First-principles data

| Formula | Space group | Case | Method | Result |
|---|---|---|---|---|
| Pb2Cd3S4Se | Imm2 | -0.75% biaxial strain in the (001) plane | PBEsol | longest Pb bond length in the first coordination shell 2.905 angstrom; strain component in the direction normal to (001) 1.048 % |
| Pb2O3 (dilead trioxide) | Cmcm | - | PBEsol | longest Pb bond length in the first coordination shell 2.887 angstrom |